First-principles data

Formula; System; Theory; Remark; Result
a free-standing (011) film of 6 cation layers cut from polar orthorhombic (Pca21) ZrO2; polar axis c, bare; r2SCAN+rVV10; "not checked against measurements; it may have no barrier to the lower form; only metastable; the k-mesh can miss a band edge"; "ionization potential E_vac − E_VBM at the positively polarized surface 5.21 eV; IP on the negative side of the polarization 6.28 eV; electron affinity χ of the positively poled surface 1.75 eV; P− surface electron affinity 2.81 eV; computed energy band gap (counting any surface states) 3.5 eV"
free-standing slab model of the anatase (I41/amd) TiO₂ (110) surface containing 12 cation layers; surface loading of 3 H₂O for every 25 Å² of each face; one-shot HSE06 on r2SCAN+rVV10 orbitals and geometries; "this method missed its lab check; some molecules are loosely bound and turn easily; sensitive to the arrangement of H; the k-mesh can miss a band edge"; "ionisation energy I from bulk Ev at the face with higher E_vac 6.88 eV; ionisation energy I from bulk Ev at the face with lower E_vac 6.82 eV"
unsupported 8-cation-layer (011) slab cleaved from ferroelectric o-Hf₀.₅Zr₀.₅O₂ (Pca21); polar axis c, Hf and Zr in alternate planes, with 1 × (O added as a peroxide) on each face per 37 Å² cell, faces named by its polarization as cut; r2SCAN+rVV10; "not checked against measurements; the film left that phase as it relaxed, and what it became depends on the search; the k-mesh can miss a band edge"; "ionization potential E_vac − E_VBM at the positively polarized surface 6.45 eV; IP on the negative side of the polarization 6.44 eV; electron affinity χ of the positively poled surface 2.29 eV; P− surface electron affinity 2.28 eV; computed energy band gap (counting any surface states) 4.2 eV"
a free-standing (110) film of 4 cation layers cut from rutile (P42/mnm) GeO2; 2×1 cell, with 1 × (3 O replaced by 2 N) on each face per 36 Å² cell; r2SCAN+rVV10; "the same calculation in HSE06 missed its lab check; the k-mesh can miss a band edge"; IE from the bulk valence band edge (two-face mean) 8.16 eV